- cubic intermetallic Mo3Al (Pm-3n, #223), La in solid solution, rich limits set by the pure elements or spontaneous vacancies, ignoring other compounds: RPBE on r²SCAN geometries (remark: the same calculation in r2SCAN missed its lab check) Q (V_Mo mechanism, equilibrium, Mo-rich, from the most stable site) 5.21 eV, equilibrium activation energy for diffusion by the Mo vacancy mechanism, relative to its most stable site (Al-rich limit) 4.90 eV
- wurtzite gallium(III) nitride (P63mc, #186), Mn–Zn defect pair (Mn_Ga–Zn_Ga), charge 0, spin 3/2, about Cs symmetry, nucleus: Ga with 4 N at 1.94 to 1.95 Å, 3.22 Å from the atom with the most spin, mean of 2 alike: HSE06 (remark: the isotropic part lacks core polarization) Fermi contact term for ⁶⁹Ga 18.6 MHz, anisotropic part (A∥ − a_iso)/2 of the ⁶⁹Ga hyperfine interaction 1.58 MHz
- gas-phase N2H4 activation by Ir(CH2CHCH2)(CO)3 through oxidative addition to yield Ir(CH2CHCH2)(NH2)2(CO)3: ωB97X-D3(BJ) 298 K reaction entropy at 1 bar -155.6 J/(mol K), reaction zero-point energy change ΔE_ZPE -1.0 kJ mol⁻¹
- C (Fd-3m), Pt on C's site, net spin 0 μB at charge 0 and 1 μB at charge -1, in a metastable form at charge -1: DD-r²SCAN (remark: the spin is unsure; such values missed their lab check) ΔE_rel at q = 0, initial geometry q = -1 0.17 eV, Huang–Rhys factor on the q = 0 potential energy surface, starting from the q = -1 structure 4.2, 1D effective phonon energy ħΩ, charge 0, 0/-1 CCD 42 meV, ΔE_rel at q = -1, initial geometry q = 0 0.15 eV, Huang–Rhys factor on the q = -1 potential energy surface, starting from the q = 0 structure 3.8, 1D effective phonon energy ħΩ, charge -1, 0/-1 CCD 39 meV
- Ti5Si3 (P63/mcm), Cl trapped at a vacancy of Si, Cl next to 9 Ti and 2 Si: r²SCAN+rVV10 on rescaled r²SCAN geometries (remark: not checked against measurements) ZPE-uncorrected E_bind(Cl_i–vacancy) with attraction taken as positive 0.99 eV, Cl–vacancy binding energy (relative to interstitial Cl, positive for attraction, with r2SCAN ZPE correction) 1.01 eV
- non-crystalline In2O3, O atom (bonded to 3 In; 3.79 Å from the defect) at an O vacancy holding one H (charge -1; as H on metal; the missing O was bonded to 3 In; nearest metals In at 1.7 Å, In at 1.9 Å, In at 2.2 Å, In at 3.3 Å and In at 3.7 Å): r2SCAN (remark: not checked against measurements; a learned potential made the glass; the structure isn't a minimum in HSE06; it may ionize in a larger cell; metals trap two of the electrons, and in HSE06 such forms are almost never as stable as charge +1; without the cell's charged background, about 0.2 eV higher per unit of positive charge; with the core hole its sign may differ) initial-state contribution to the O 1s binding energy shift from the average over O atoms in the defect-free film -0.29 eV, initial-state chemical shift of the O 1s XPS binding energy from the same atom's defect-free value -0.31 eV
- amorphous InGaZnO_x (In/Ga/Zn molar ratio 1/4/1), O atom (neighbours Ga at 1.81 Å (which has 4 O), Zn at 1.99 Å (4 O), In at 2.26 Å (5 O); 2.53 Å from the defect) at an O vacancy holding two H (charge 0; as two H on metals; the missing O was bonded to 1 In, 1 Ga and 1 Zn; nearest metals Zn at 2.1 Å, Ga at 2.2 Å, In at 2.6 Å, Ga at 2.8 Å and Zn at 3.1 Å): LAK on r²SCAN geometries (remark: such values missed their lab check; a learned potential made the glass) oxygen-17 quadrupolar coupling C_Q 3.53 MHz, EFG tensor asymmetry 0.53
- S migration along the N-terminated Ir(111)/TiN(111) coincidence interface, matched at 16:13 surface cells, rotated by 13.9°, TiN strained by 0.8% and 0.8%: r2SCAN (remark: this method missed its lab check; an idealized interface) ΔE_sub of S relative to the most stable S state there 0.02 eV, energy of the S–vacancy pair on the Ir lattice sites above the S ground-state configuration there 0.60 eV, energy of interstitial or interstitialcy S above the most favourable S configuration there 0.00 eV
- O_N substitutional at a three-Ga-backed N dangling-bond site near the Al2SiO5/GaN(0001) interface, 1.3 Å into the GaN from interface 2, the N face, (000-1), of GaN against Al2SiO5: r2SCAN (remark: one site in one model; not checked against measurements) passivation reaction energy (exothermic negative), exchanging atoms with O2 and N2 gas molecules, Fermi level at mid-gap of GaN -3.99 eV
- cubic gallium(III) arsenide, Ga–Te defect pair (Ga_As–Te_As), charge 0, spin 1/2, about Cs symmetry, nucleus: Ga with 1 Ga at 2.39 Å, 2 As at 2.44 Å and 1 Te at 2.77 Å, 2.39 Å from the atom with the most spin: HSE06 (remark: the isotropic part lacks core polarization) Fermi contact term for ⁶⁹Ga 220 MHz, anisotropic part (A∥ − a_iso)/2 of the ⁶⁹Ga hyperfine interaction 13.3 MHz
- β-Si3N4(0001) with 6.0 NH2 and 6.0 NH per nm², band of the antisymmetric N-H stretch of NH2 bonded to Si (one mode per cell) at the reacting site after the step N-HfCl(NH2)2* + NH3 → N-Hf(NH2)3* + HCl (earlier: HfCl4 binds at N-H and loses Cl as HCl, then NH3 replaces the grafted group's Cl with NH2, releasing HCl (twice)), 1.5 nm² cell: PBEsol (remark: not checked against measurements; the product may have lower forms) IR intensity per cell with the field normal to the surface 1.2 km/mol
- intermediate in the aqueous oxidation of the Ge-Ge bond of GeH2(OH)-GeH3 (a cluster model of germanium) by peracetic acid with HF, 3 further explicit waters, etchant at 1 mol/L, its parts already together, multistep oxidation; at this point: adduct: B3LYP-D4/C-PCM Ge(central)–Ge(leaving) bond length 2.436 Å